Simulation summary

crystal & space group & case & functional & result & measured \\
\hline
L12 Ti3Al & Pm-3m & - & r2SCAN & density 4.27 g/cm³; states at Fermi level 0.95 per eV per atom & Ti3Al (P63/mmc): density = 4.2 g/cm³ \\
TaHfSe4 & P3m1, trigonal & - & r2SCAN & density 7.41 g/cm³; energy above competing phases 49 meV/atom; cohesive energy 5.28 eV/atom; states at Fermi level 0.26 per eV per atom & - \\
Ti2PbSrO6 & P4/mmm, tetragonal & - & r2SCAN & density 6.70 g/cm³; energy above competing phases 15 meV/atom; cohesive energy 6.09 eV/atom & - \\
LiSn4Te7 & P-3m1 & - & r2SCAN+rVV10 & density 6.28 g/cm³; energy above competing phases 18 meV/atom; cohesive energy 3.08 eV/atom; states at Fermi level 0.29 per eV per atom & - \\
GaMg6Li12 & R-3, rhombohedral & - & r2SCAN+rVV10 & density 1.28 g/cm³; energy above competing phases 36 meV/atom; cohesive energy 1.80 eV/atom; states at Fermi level 0.34 per eV per atom & - \\
α-BeH2 & - & - & r2SCAN & density 0.78 g/cm³; energy above competing phases -90 meV/atom; cohesive energy 2.91 eV/atom & BeH2 (amorphous): density = 0.65 g/cm³ (298 K) \\
RhGeTe & Pbca, orthorhombic & - & r2SCAN+rVV10 & density 8.55 g/cm³; energy above competing phases -60 meV/atom; cohesive energy 4.66 eV/atom & - \\
ullmannite-type IrSbSe & - & - & r2SCAN+rVV10 & density 10.92 g/cm³; energy above competing phases -129 meV/atom; cohesive energy 4.92 eV/atom & density = 11.04 g/cm³ (pyrite type, 298 K, ordered, X-ray density) \\
NiCa3Li & Pnma, orthorhombic & - & r2SCAN & density 2.14 g/cm³; energy above competing phases 70 meV/atom; cohesive energy 2.48 eV/atom; states at Fermi level 0.55 per eV per atom & - \\
SnInBr3 & R3c, rhombohedral & - & r2SCAN+rVV10 & density 4.65 g/cm³; cohesive energy 2.87 eV/atom & - \\
AuBe5-type Cu5Zr & - & - & r2SCAN & density 8.56 g/cm³; energy above competing phases -2 meV/atom; cohesive energy 4.33 eV/atom; states at Fermi level 0.60 per eV per atom & - \\
AuRhLaGe2 & P4/nmm, tetragonal & non-spin-polarized & r2SCAN & density 9.82 g/cm³; cohesive energy 4.93 eV/atom; states at Fermi level 0.45 per eV per atom & - \\